crystal	system	method	remark	result
HBr-mediated W–O bond scission in the WO<sub>3</sub> model cluster WO<sub>2</sub>(OH)-OWO<sub>2</sub>OH in water	1 M pre-complexed etchant, +3 explicit H2O, new metal-ligand bond forms first	ωB97M-V/C-PCM//B3LYP-D4	this method missed its lab check; includes the metal's uptake of water; the metal may hold too few waters; forms with a further bridge, which can be much lower, were left out	Gibbs free energy of association of the separated reactants into the reactant complex at 25 °C -38.0 kJ mol⁻¹; Gibbs free energy change at 25 °C from the separated reactants to transition state 1 (W-Br bond-forming step) 6.6 kJ mol⁻¹; G(intermediate) − G(separated reactants) at 25 °C (bond intact, new non-aqua ligand on the metal) -61.0 kJ mol⁻¹; Gibbs free energy change ΔG on going from the separated reactants to the second TS (W–O scission) at 25 °C -19.7 kJ mol⁻¹; Gibbs free energy of the product complex relative to the separated reactants at 25 °C -39.8 kJ mol⁻¹
Ge–Si bond cleavage in GeH<sub>2</sub>(OH)-SiH<sub>3</sub> (a cluster model of SiGe) by F⁻ in aqueous solution	3 added explicit waters, c(etchant) = 1 mol/L, along the associative path	r²SCAN-D4/SMD//B3LYP-D4	this method missed its lab check	Gibbs free energy of association of the separated reactants into the reactant complex at 25 °C 22.1 kJ mol⁻¹; Gibbs free energy of the first intermediate (adduct) relative to the separated reactants at 25 °C 40.6 kJ mol⁻¹; relative Gibbs energy ΔG of INT2 (bond cleaved, incoming group bound to the central atom, 25 °C, separated reactants as zero) 124.3 kJ mol⁻¹; G(Int3) − G(separated reactants) at 25 °C (Int3: bond cleaved, new group on the centre) 126.2 kJ mol⁻¹; G(TS4) − G(separated reactants) for H transfer at 25 °C 122.8 kJ mol⁻¹; Gibbs free energy of the product complex relative to the separated reactants at 25 °C 18.8 kJ mol⁻¹
the aqueous cleavage of the Si-Si bond of Si(SiH3)2(OH)-SiH3 (a cluster model of silicon) by HF with HCl	3 further explicit waters, etchant at 1 mol/L, its parts already together, associative path	LC-ωPBE-D3(BJ)/SMD//B3LYP-D4	this method missed its lab check	Gibbs free energy of association of the separated reactants into the reactant complex at 25 °C 16.5 kJ mol⁻¹; ΔG(separated reactants → TS1) for Si-F formation with 2 H transfers at 25 °C 80.9 kJ mol⁻¹; free energy ΔG of the reaction intermediate referenced to infinitely separated reactants (adduct, 25 °C) 74.5 kJ mol⁻¹; G<sub>rel</sub> of TS2 (Si–Si scission + 2 H transfers, 25 °C, zero at isolated reactants) 135.9 kJ mol⁻¹; Gibbs free energy of the product complex relative to the separated reactants at 25 °C -75.8 kJ mol⁻¹
the aqueous cleavage of the Si-O bond of Si(CH2Cl)(OH)2-OSiH3 (a cluster model of a low-k film or a silane's monolayer) by F⁻	3 further explicit waters, etchant at 1 mol/L, associative path	LC-ωPBE-D3(BJ)/SMD//B3LYP-D4	this method missed its lab check	Gibbs free energy of association of the separated reactants into the reactant complex at 25 °C 17.9 kJ mol⁻¹; Gibbs free energy change at 25 °C from the separated reactants to transition state 1 (Si-F bond-forming step) 51.0 kJ mol⁻¹; free energy ΔG of the reaction intermediate referenced to infinitely separated reactants (adduct, 25 °C) 38.6 kJ mol⁻¹; Gibbs free energy change ΔG on going from the separated reactants to the second TS (Si–O scission) at 25 °C 73.9 kJ mol⁻¹; Gibbs free energy of the product complex relative to the separated reactants at 25 °C 44.7 kJ mol⁻¹
the aqueous cleavage of the Zn-O bond of Zn(OH)(H2O)2-OZn(OH)(H2O)2 (a cluster model of an oxide of In, Ga, Zn or Sn, such as IGZO or ITO) by HF2⁻	3 further explicit waters, etchant at 1 mol/L, a path on which the metal first binds the new group	LC-ωPBE-D3(BJ)/SMD//B3LYP-D4	this method missed its lab check; includes the metal's uptake of water; the metal may hold too few waters; forms with a further bridge, which can be much lower, were left out	Gibbs free energy of association of the separated reactants into the reactant complex at 25 °C -29.5 kJ mol⁻¹; Gibbs free energy change at 25 °C from the separated reactants to transition state 1 (Zn-F bond-forming step) -11.0 kJ mol⁻¹; G(intermediate) − G(separated reactants) at 25 °C (bond intact, new non-aqua ligand on the metal) -29.4 kJ mol⁻¹; Gibbs energy of the second transition state relative to the separated reactants (Zn-O forms and Zn-O breaks, 25 °C) 17.2 kJ/mol; Gibbs free energy of the product complex relative to the separated reactants at 25 °C -16.5 kJ mol⁻¹
aqueous cleavage of the Si-Si bond of SiH2(OH)-SiH2PH2 (a cluster model of phosphorus-doped silicon) by F⁻	3 added explicit waters, c(etchant) = 1 mol/L, along the associative path	ωB97M-V/SMD//B3LYP-D4	this method missed its lab check	Gibbs free energy of association of the separated reactants into the reactant complex at 25 °C 20.0 kJ mol⁻¹; Gibbs free energy change at 25 °C from the separated reactants to transition state 1 (Si-F bond-forming step) 47.2 kJ mol⁻¹; Gibbs free energy of the first intermediate (adduct) relative to the separated reactants at 25 °C 30.4 kJ mol⁻¹; free energy of the second transition state (Si–Si bond breaking) with respect to the isolated reactants at 25 °C 49.5 kJ mol⁻¹; relative Gibbs energy ΔG of INT2 (bond cleaved, incoming group bound to the central atom, 25 °C, separated reactants as zero) 41.2 kJ mol⁻¹; free energy of the third activated complex (H transfer) relative to the sum of the individual reactant free energies at 25 °C 43.0 kJ mol⁻¹
Si–Ge bond cleavage by aqueous HF<sub>2</sub>⁻ in Si(OSiH<sub>3</sub>)(GeH<sub>3</sub>)<sub>2</sub>-GeH<sub>3</sub> (a cluster model of SiGe beneath its native oxide)	3 added explicit waters, c(etchant) = 1 mol/L, along the associative path	LC-ωPBE-D3(BJ)/SMD//B3LYP-D4	this method missed its lab check	Gibbs free energy of association of the separated reactants into the reactant complex at 25 °C 34.5 kJ mol⁻¹; ΔG(separated reactants → TS1) for Si-F formation with 2 H transfers at 25 °C 50.4 kJ mol⁻¹; Gibbs free energy of the first intermediate (adduct) relative to the separated reactants at 25 °C 50.0 kJ mol⁻¹; relative Gibbs energy ΔG of INT2 (bond cleaved, incoming group bound to the central atom, 25 °C, separated reactants as zero) 74.1 kJ mol⁻¹; G(TS3) − ΣG(isolated reactants) for Si–F bond making with H transfer at 25 °C 85.6 kJ mol⁻¹; G(Int3) − G(separated reactants) at 25 °C (Int3: bond cleaved, new group on the centre) 78.8 kJ mol⁻¹
the aqueous cleavage of the Si-N bond of Si(OH)3-NH2 (a cluster model of silicon nitride) by F⁻	3 further explicit waters, etchant at 1 mol/L, associative path	ωB97M-V/SMD//B3LYP-D4	this method missed its lab check	Gibbs free energy of association of the separated reactants into the reactant complex at 25 °C 17.5 kJ mol⁻¹; Gibbs free energy change at 25 °C from the separated reactants to transition state 1 (Si-F bond-forming step) 37.2 kJ mol⁻¹; Gibbs free energy of the first intermediate (adduct) relative to the separated reactants at 25 °C 30.3 kJ mol⁻¹; Gibbs free energy of the second transition state (H transfer) relative to the separated reactants at 25 °C 46.0 kJ mol⁻¹; ΔG of the second intermediate vs. separated reactants (adduct, 25 °C) 26.9 kJ mol⁻¹; free energy of the third activated complex (H transfer) relative to the sum of the individual reactant free energies at 25 °C 29.8 kJ mol⁻¹
aqueous cleavage of the Si-O bond of SiH2(SiH3)-OH (a cluster model of silicon) by HF2⁻	3 added explicit waters, c(etchant) = 1 mol/L, along the associative path	r²SCAN-D4/SMD//B3LYP-D4	this method missed its lab check	Gibbs free energy of association of the separated reactants into the reactant complex at 25 °C 13.0 kJ mol⁻¹; Gibbs free energy change at 25 °C from the separated reactants to transition state 1 (Si-F bond-forming step) 48.0 kJ mol⁻¹; free energy ΔG of the reaction intermediate referenced to infinitely separated reactants (adduct, 25 °C) 28.0 kJ mol⁻¹; Gibbs free energy ΔG at 25 °C of the second transition state, involving cleavage of the Si–O bond and 2 hydrogen transfers, referenced to infinitely separated reactants 35.6 kJ mol⁻¹; Gibbs free energy of the product complex relative to the separated reactants at 25 °C -3.6 kJ mol⁻¹
cleavage of the Si–N bond of the silicon nitride cluster model SiF<sub>3</sub>-NHSiH<sub>3</sub> by NH<sub>3</sub> in aqueous solution	3 added explicit waters, c(etchant) = 1 mol/L, along the associative path	ωB97M-V/C-PCM//B3LYP-D4	this method missed its lab check	Gibbs free energy of association of the separated reactants into the reactant complex at 25 °C 49.7 kJ mol⁻¹; Gibbs free energy of the first intermediate (adduct) relative to the separated reactants at 25 °C -32.7 kJ mol⁻¹; Gibbs free energy of the second transition state (H transfer) relative to the separated reactants at 25 °C 4.9 kJ mol⁻¹; ΔG of the second intermediate vs. separated reactants (adduct, 25 °C) -17.1 kJ mol⁻¹; G(TS3, Si-N forming) − G(separated reactants) at 25 °C 13.8 kJ mol⁻¹; G(INT3, adduct) − G(separated reactants) at 25 °C -36.4 kJ mol⁻¹
OH⁻-induced Si–Si cleavage of Si(SiH<sub>3</sub>)F<sub>2</sub>-SiH<sub>3</sub> in water (cluster model for Si)	3 added explicit waters, c(etchant) = 1 mol/L, along the associative path	PBE0-D3(BJ)/SMD//B3LYP-D4	this method missed its lab check	Gibbs free energy of association of the separated reactants into the reactant complex at 25 °C 37.3 kJ mol⁻¹; ΔG(separated reactants → TS1) for Si-O formation with 2 H transfers at 25 °C 34.4 kJ mol⁻¹; Gibbs free energy of the first intermediate (adduct) relative to the separated reactants at 25 °C -47.0 kJ mol⁻¹; free energy of the second transition state (Si–Si bond breaking) with respect to the isolated reactants at 25 °C -5.8 kJ mol⁻¹; relative Gibbs energy ΔG of INT2 (bond cleaved, incoming group bound to the central atom, 25 °C, separated reactants as zero) -17.3 kJ mol⁻¹; free energy of the third transition state (2 hydrogen transfers) relative to the isolated reactants at 25 °C -10.9 kJ mol⁻¹
the aqueous cleavage of the Ga-O bond of Ga(OH)2(H2O)-OZn(OH)(H2O)2 (a cluster model of an oxide of In, Ga, Zn or Sn, such as IGZO or ITO) by oxalic acid	3 further explicit waters, etchant at 1 mol/L, a path on which the metal first binds the new group	PBE0-D3(BJ)/SMD//B3LYP-D4	this method missed its lab check; includes the metal's uptake of water; the metal may hold too few waters; forms with a further bridge, which can be much lower, were left out	Gibbs free energy of association of the separated reactants into the reactant complex at 25 °C -49.8 kJ mol⁻¹; ΔG of the first intermediate (bond unbroken, new non-aqua ligand on the metal) vs. separated reactants at 25 °C -54.3 kJ mol⁻¹; G(INT2) − G(separated reactants) at 25 °C (bond intact, new non-aqua ligand on the metal) -71.4 kJ mol⁻¹; relative Gibbs energy of IM3 (bond unbroken, new non-aqua ligand on the metal center, separated reactants = 0, 25 °C) -47.5 kJ mol⁻¹; Gibbs free energy of the product complex relative to the separated reactants at 25 °C -55.0 kJ mol⁻¹
the aqueous cleavage of the Sn-O bond of Sn(CH3)(OH)2-OSn(OH)2CH3 (a cluster model of a tin-oxo resist) by acetic acid	3 further explicit waters, etchant at 1 mol/L, a path on which the metal first binds the new group	r²SCAN-D4/SMD//B3LYP-D4	this method missed its lab check; includes the metal's uptake of water; the metal may hold too few waters; forms with a further bridge, which can be much lower, were left out	Gibbs free energy of association of the separated reactants into the reactant complex at 25 °C -15.0 kJ mol⁻¹; G(intermediate) − G(separated reactants) at 25 °C (bond intact, new non-aqua ligand on the metal) -36.9 kJ mol⁻¹; Gibbs free energy of the product complex relative to the separated reactants at 25 °C -24.9 kJ mol⁻¹
the aqueous cleavage of the Ga-O bond of GaF2(H2O)-OGa(OH)2(H2O) (a cluster model of Ga2O3) by OH⁻	3 further explicit waters, etchant at 1 mol/L, hydrolysis	r²SCAN-D4/SMD//B3LYP-D4	this method missed its lab check; includes the metal's uptake of water; the metal may hold too few waters; forms with a further bridge, which can be much lower, were left out	Gibbs free energy of association of the separated reactants into the reactant complex at 25 °C -80.2 kJ mol⁻¹; ΔG‡ (Ga–O cleavage, 25 °C, vs. separated reactants) -51.4 kJ mol⁻¹; Gibbs free energy of the product complex relative to the separated reactants at 25 °C -61.7 kJ mol⁻¹
H<sub>3</sub>O⁺-promoted hydrolysis of the Si–N bond of the Si3N4 model cluster Si(OH)<sub>3</sub>-NH<sub>2</sub> in water	2 added explicit waters, c(etchant) = 1 mol/L, along the associative path	ωB97M-V/SMD//B3LYP-D4	this method missed its lab check	Gibbs free energy of association of the separated reactants into the reactant complex at 25 °C -19.4 kJ mol⁻¹; Gibbs free energy change at 25 °C from the separated reactants to transition state 1 (Si-O bond-forming step) -14.6 kJ mol⁻¹; free energy ΔG of the reaction intermediate referenced to infinitely separated reactants (adduct, 25 °C) -27.2 kJ mol⁻¹; Gibbs free energy ΔG at 25 °C of the second transition state, involving cleavage of the Si–N bond and 4 hydrogen transfers, referenced to infinitely separated reactants 4.9 kJ mol⁻¹; Gibbs free energy of the product complex relative to the separated reactants at 25 °C -84.8 kJ mol⁻¹
Si-H cleavage by HF<sub>2</sub>⁻(aq) in SiH<sub>3</sub>-H	3 added explicit waters, c(etchant) = 1 mol/L, along the associative path	DLPNO-CCSD(T)/CBS//B3LYP-D4 plus ωB97M-V/SMD solvation	this method missed its lab check	Gibbs free energy of association of the separated reactants into the reactant complex at 25 °C 25.9 kJ mol⁻¹; ΔG(separated reactants → TS1) for Si-F formation with 2 H transfers at 25 °C 76.8 kJ mol⁻¹; free energy ΔG of the reaction intermediate referenced to infinitely separated reactants (adduct, 25 °C) 68.1 kJ mol⁻¹; Gibbs free energy of TS2 (Si–H bond cleavage with H transfer) relative to the separated reactants at 25 °C 75.0 kJ mol⁻¹; Gibbs free energy of the product complex relative to the separated reactants at 25 °C -66.1 kJ mol⁻¹
the aqueous cleavage of the Sn-O bond of Sn(CH3)(OH)2-OSn(OH)2CH3 (a cluster model of a tin-oxo resist) by F⁻	3 further explicit waters, etchant at 1 mol/L, a path on which the metal first binds the new group	LC-ωPBE-D3(BJ)/SMD//B3LYP-D4	this method missed its lab check; includes the metal's uptake of water; the metal may hold too few waters; forms with a further bridge, which can be much lower, were left out	Gibbs free energy of association of the separated reactants into the reactant complex at 25 °C 20.1 kJ mol⁻¹; G(intermediate) − G(separated reactants) at 25 °C (bond intact, new non-aqua ligand on the metal) -24.2 kJ mol⁻¹; Gibbs free energy change ΔG on going from the separated reactants to the second TS (Sn–O scission) at 25 °C 12.1 kJ mol⁻¹; Gibbs free energy of the product complex relative to the separated reactants at 25 °C 4.5 kJ mol⁻¹
the aqueous cleavage of the Si-O bond of C6H18O3Si3 (SMILES C[Si]1(C)O[Si](C)(C)[O:2][Si:1](C)(C)O1, between its mapped atoms) by water	3 further explicit waters, in pure water, direct path with no adduct	LC-ωPBE-D3(BJ)/SMD//B3LYP-D4	this method missed its lab check	Gibbs free energy of association of the separated reactants into the reactant complex at 25 °C 20.9 kJ mol⁻¹; ΔG(separated reactants → TS, 25 °C) for concerted Si–O bond formation and cleavage with 4 H transfers 140.8 kJ mol⁻¹; Gibbs free energy of the product complex relative to the separated reactants at 25 °C 20.5 kJ mol⁻¹
aqueous cleavage of the In-O bond of In(OH)2(H2O)-OSn(OH)3 (a cluster model of an oxide of In, Ga, Zn or Sn, such as IGZO or ITO) by acid hydrolysis with H3O⁺	3 extra explicit H2O, [etchant] = 1 M, hydrolysis pathway	LC-ωPBE-D3(BJ)/SMD//B3LYP-D4	this method missed its lab check; includes the metal's uptake of water; the metal may hold too few waters; forms with a further bridge, which can be much lower, were left out	Gibbs free energy of association of the separated reactants into the reactant complex at 25 °C -110.1 kJ mol⁻¹; ΔG‡ (In–O cleavage, 25 °C, vs. separated reactants) -58.8 kJ mol⁻¹; Gibbs free energy of the product complex relative to the separated reactants at 25 °C -70.4 kJ mol⁻¹
ethylenediamine-promoted Si–Ge bond hydrolysis of the SiGe cluster model SiH<sub>2</sub>(GeH<sub>3</sub>)-GeH<sub>3</sub> in water	3 added explicit waters, c(etchant) = 1 mol/L, along the associative path	ωB97M-V/SMD//B3LYP-D4	this method missed its lab check	Gibbs free energy of association of the separated reactants into the reactant complex at 25 °C 22.7 kJ mol⁻¹; Gibbs free energy change at 25 °C from the separated reactants to transition state 1 (Si-O bond-forming step) 69.5 kJ mol⁻¹; Gibbs free energy of the first intermediate (adduct) relative to the separated reactants at 25 °C 44.5 kJ mol⁻¹; relative Gibbs energy ΔG of INT2 (bond cleaved, incoming group bound to the central atom, 25 °C, separated reactants as zero) 35.2 kJ mol⁻¹; free energy of the third activated complex (H transfer) relative to the sum of the individual reactant free energies at 25 °C 47.0 kJ mol⁻¹; Gibbs free energy of the product complex relative to the separated reactants at 25 °C -32.5 kJ mol⁻¹
the aqueous cleavage of the In-N bond of In(OH)2(H2O)-NHIn(OH)2(H2O) (a cluster model of InN) by HF with H3O⁺	3 further explicit waters, etchant at 1 mol/L, its parts already together, a path on which the metal first binds the new group	PBE0-D3(BJ)/SMD//B3LYP-D4	this method missed its lab check; includes the metal's uptake of water; the metal may hold too few waters; forms with a further bridge, which can be much lower, were left out	Gibbs free energy of association of the separated reactants into the reactant complex at 25 °C -106.3 kJ mol⁻¹; Gibbs free energy change at 25 °C from the separated reactants to transition state 1 (In-F bond-forming step) -78.4 kJ mol⁻¹; G(intermediate) − G(separated reactants) at 25 °C (bond intact, new non-aqua ligand on the metal) -108.5 kJ mol⁻¹; Gibbs free energy of TS2 (In–N bond cleavage with H transfer) relative to the separated reactants at 25 °C -43.8 kJ mol⁻¹; Gibbs free energy of the product complex relative to the separated reactants at 25 °C -111.9 kJ mol⁻¹
Si-N cleavage in SiH<sub>3</sub>-NHSiH<sub>3</sub> (cluster model of H-rich nitride or polysilazane, water as reactant and solvent)	model with 3 extra explicit waters, reacting associatively in pure water	DLPNO-CCSD(T)/CBS//B3LYP-D4 plus ωB97M-V/SMD solvation	this method missed its lab check	Gibbs free energy of association of the separated reactants into the reactant complex at 25 °C 24.3 kJ mol⁻¹; ΔG(separated reactants → TS1) for Si-O formation with 4 H transfers at 25 °C 110.4 kJ mol⁻¹; Gibbs free energy of the first intermediate (adduct) relative to the separated reactants at 25 °C 13.5 kJ mol⁻¹; ΔG of TS2 vs. separated reactants (Si–O formation, 25 °C) 96.5 kJ mol⁻¹; ΔG of the second intermediate vs. separated reactants (adduct, 25 °C) 83.5 kJ mol⁻¹; Gibbs free energy of the product complex relative to the separated reactants at 25 °C -3.3 kJ mol⁻¹
the aqueous cleavage of the Si-O bond of Si(CH3)3-OSiH3 (a cluster model of a low-k organosilicate) by HF with HCl	3 further explicit waters, etchant at 1 mol/L, its parts already together, direct path with no adduct	LC-ωPBE-D3(BJ)/SMD//B3LYP-D4	this method missed its lab check	Gibbs free energy of association of the separated reactants into the reactant complex at 25 °C 25.8 kJ mol⁻¹; relative Gibbs energy of the TS at 25 °C (Si-F formation, Si-O cleavage and 3 H transfers, separated reactants = 0) 84.3 kJ mol⁻¹; Gibbs free energy of the product complex relative to the separated reactants at 25 °C 17.1 kJ mol⁻¹
Si–O bond cleavage in Si(OSiH<sub>3</sub>)(OH)<sub>2</sub>-OSiH<sub>3</sub> (a cluster model of SiO<sub>2</sub>) by HF<sub>2</sub>⁻ in aqueous solution	3 added explicit waters, c(etchant) = 1 mol/L, along the associative path	ωB97M-V/SMD//B3LYP-D4	this method missed its lab check	Gibbs free energy of association of the separated reactants into the reactant complex at 25 °C 12.6 kJ mol⁻¹; ΔG at 25 °C from the separated reactants to the first transition state (Si–F bond formation with hydrogen transfer) 46.6 kJ mol⁻¹; Gibbs free energy of the first intermediate (adduct) relative to the separated reactants at 25 °C 31.2 kJ mol⁻¹; ΔG of the second intermediate vs. separated reactants (adduct, 25 °C) 36.7 kJ mol⁻¹; ΔG(TS3, Si–O cleavage) vs. separated reactants at 25 °C 39.5 kJ mol⁻¹; Gibbs free energy of the product complex relative to the separated reactants at 25 °C 17.1 kJ mol⁻¹
breaking of the Si-N bond by F⁻(aq) in silicon nitride modeled as the cluster Si(OH)3-NHSi(OH)3	associative attack at 1 molar etchant, with 3 more water molecules included explicitly	PBE0-D3(BJ)/SMD//B3LYP-D4	this method missed its lab check	Gibbs free energy of association of the separated reactants into the reactant complex at 25 °C 3.3 kJ mol⁻¹; Gibbs free energy change at 25 °C from the separated reactants to transition state 1 (Si-F bond-forming step) 37.9 kJ mol⁻¹; Gibbs free energy of the first intermediate (adduct) relative to the separated reactants at 25 °C 22.9 kJ mol⁻¹; Gibbs free energy of the second transition state (H transfer) relative to the separated reactants at 25 °C 45.3 kJ mol⁻¹; ΔG of the second intermediate vs. separated reactants (adduct, 25 °C) 9.7 kJ mol⁻¹; Gibbs free energy change from the isolated reactants to the third transition state (coupled Si-N cleavage and H transfer) at 25 °C 26.7 kJ mol⁻¹
reaction of Si(NHSiH<sub>3</sub>)<sub>2</sub>F-NHSiH<sub>3</sub> (SiN cluster model) with liquid water to break the Si-N bond	model with 3 extra explicit waters, reacting associatively in pure water	r²SCAN-D4/SMD//B3LYP-D4	this method missed its lab check	Gibbs free energy of association of the separated reactants into the reactant complex at 25 °C 18.0 kJ mol⁻¹; Gibbs free energy change at 25 °C from the separated reactants to transition state 1 (Si-O bond-forming step) 39.1 kJ mol⁻¹; Gibbs free energy of the first intermediate (adduct) relative to the separated reactants at 25 °C 27.4 kJ mol⁻¹; ΔG(separated reactants → TS2) at 25 °C with 3 H transfers in TS2 51.4 kJ mol⁻¹; ΔG of the second intermediate vs. separated reactants (adduct, 25 °C) 6.9 kJ mol⁻¹; ΔG(TS3, Si–N cleavage) vs. separated reactants at 25 °C 8.1 kJ mol⁻¹
HF<sub>2</sub>⁻-induced Si–Si cleavage of Si(SiH<sub>3</sub>)<sub>2</sub>F-SiH<sub>3</sub> in water (cluster model for Si)	3 added explicit waters, c(etchant) = 1 mol/L, along the associative path	r²SCAN-D4/SMD//B3LYP-D4	this method missed its lab check	Gibbs free energy of association of the separated reactants into the reactant complex at 25 °C 18.7 kJ mol⁻¹; free energy ΔG of the reaction intermediate referenced to infinitely separated reactants (adduct, 25 °C) 17.1 kJ mol⁻¹; Gibbs energy of the second transition state relative to the separated reactants (Si-F forms, Si-Si breaks and 2 H transfers, 25 °C) 74.0 kJ/mol; Gibbs free energy of the product complex relative to the separated reactants at 25 °C -89.2 kJ mol⁻¹
Si-O acid hydrolysis in SiF<sub>3</sub>-OPO(OH)<sub>2</sub> (cluster model of PSG, etchant: H<sub>3</sub>O⁺, solvent: water)	3 added explicit waters, c(etchant) = 1 mol/L, along the associative path	r²SCAN-D4/SMD//B3LYP-D4	this method missed its lab check; probably too high, as the hydronium must stay beside the bond	Gibbs free energy of association of the separated reactants into the reactant complex at 25 °C 3.9 kJ mol⁻¹; Gibbs free energy change at 25 °C from the separated reactants to transition state 1 (Si-O bond-forming step) 21.8 kJ mol⁻¹; Gibbs free energy of the first intermediate (adduct) relative to the separated reactants at 25 °C 5.5 kJ mol⁻¹; ΔG of the second intermediate vs. separated reactants (adduct, 25 °C) -7.8 kJ mol⁻¹; Gibbs free energy change from the isolated reactants to the third transition state (coupled Si-O cleavage and H transfer) at 25 °C 19.4 kJ mol⁻¹; Gibbs free energy of the product complex relative to the separated reactants at 25 °C 0.6 kJ mol⁻¹
Si–Si backbond rupture by HF<sub>2</sub>⁻ in an aqueous medium at a Si(100) site modeled as SiF<sub>2</sub>-Si on an edge of a Si10 cage with H termination	3 added explicit waters, c(etchant) = 1 mol/L, along the associative path	r²SCAN-D4/SMD//B3LYP-D4	this method missed its lab check	Gibbs free energy of association of the separated reactants into the reactant complex at 25 °C 23.0 kJ mol⁻¹; Gibbs free energy change at 25 °C from the separated reactants to transition state 1 (Si-F bond-forming step) 26.7 kJ mol⁻¹; Gibbs free energy of the first intermediate (adduct) relative to the separated reactants at 25 °C 0.8 kJ mol⁻¹; relative Gibbs energy ΔG of INT2 (bond cleaved, incoming group bound to the central atom, 25 °C, separated reactants as zero) 34.5 kJ mol⁻¹; free energy of the third activated complex (H transfer) relative to the sum of the individual reactant free energies at 25 °C 29.0 kJ mol⁻¹; Gibbs free energy of the product complex relative to the separated reactants at 25 °C -114.2 kJ mol⁻¹
Si(CH<sub>3</sub>)(OH)<sub>2</sub>–OSiH<sub>3</sub> + HF<sub>2</sub>⁻(aq) (Si–O cleavage, low-k SiCOH cluster model)	3 added explicit waters, c(etchant) = 1 mol/L, along the associative path	PBE0-D3(BJ)/SMD//B3LYP-D4	this method missed its lab check	Gibbs free energy of association of the separated reactants into the reactant complex at 25 °C 10.6 kJ mol⁻¹; ΔG at 25 °C from the separated reactants to the first transition state (Si–F bond formation with hydrogen transfer) 62.1 kJ mol⁻¹; free energy ΔG of the reaction intermediate referenced to infinitely separated reactants (adduct, 25 °C) 52.5 kJ mol⁻¹; Gibbs free energy of TS2 (Si–O bond cleavage with H transfer) relative to the separated reactants at 25 °C 57.2 kJ mol⁻¹; Gibbs free energy of the product complex relative to the separated reactants at 25 °C 6.6 kJ mol⁻¹
the aqueous cleavage of the Ge-H bond of Ge(SiH3)2F-H (a cluster model of SiGe) by HF2⁻	3 further explicit waters, etchant at 1 mol/L, direct path with no adduct	LC-ωPBE-D3(BJ)/SMD//B3LYP-D4	this method missed its lab check	Gibbs free energy of association of the separated reactants into the reactant complex at 25 °C 17.6 kJ mol⁻¹; Gibbs energy of the transition state relative to the separated reactants (2 Ge-F bonds form, Ge-H breaks and H transfer, 25 °C) 125.2 kJ/mol; Gibbs free energy of the product complex relative to the separated reactants at 25 °C 0.2 kJ mol⁻¹
HF-mediated Si–Sn bond scission in the SiGeSn model cluster SiF<sub>3</sub>-SnH<sub>3</sub> in water	3 added explicit waters, c(etchant) = 1 mol/L, along the associative path	DLPNO-CCSD(T)/CBS//B3LYP-D4 plus ωB97M-V/SMD solvation	this method missed its lab check	Gibbs free energy of association of the separated reactants into the reactant complex at 25 °C 33.3 kJ mol⁻¹; ΔG(separated reactants → TS1) for Si-F formation with 2 H transfers at 25 °C 45.8 kJ mol⁻¹; Gibbs free energy of the first intermediate (adduct) relative to the separated reactants at 25 °C 14.1 kJ mol⁻¹; Gibbs free energy change ΔG on going from the separated reactants to the second TS (Si–Sn scission) at 25 °C 64.0 kJ mol⁻¹; relative Gibbs energy ΔG of INT2 (bond cleaved, incoming group bound to the central atom, 25 °C, separated reactants as zero) 48.8 kJ mol⁻¹; G(Int3) − G(separated reactants) at 25 °C (Int3: bond cleaved, new group on the centre) 46.9 kJ mol⁻¹